Calculated properties

At the r²SCAN level, rhombohedral Mo2TiSi2C5 in R3m (biaxial ε∥ = -2%, (0001) plane) shows an atomic volume of 11.5 Å³/atom.
At the r²SCAN level, Sr2BiNbO6 in R-3 (remark: without LO-TO splitting) shows a maximum zone-center phonon frequency (no LO-TO splitting) of 745 cm⁻¹.